Computed values

DFT (r2SCAN) predicts that Hf₂W₃Tc₂Zn (P4/mmm) has a shear modulus of 113 GPa and a modulus of elasticity of 288 GPa.

DFT (r2SCAN) gives Zr₆MnRu₃Al₂O₂ (P4mm) (remark: the magnetic order is undecided) a magnetic moment of 0.21 μB/atom.

r²SCAN+rVV10 gives orthorhombic InS (Pnnm) a crystal density of 5.15 g/cm³ and a cohesive energy per atom of 3.57 eV atom⁻¹. Measurements on it find a density of 5.2 g/cm³ (orthorhombic, 298 K).

DFT (r2SCAN) predicts that CuV8O20 (Amm2) has an average volume per atom of 12.5 Å3/atom.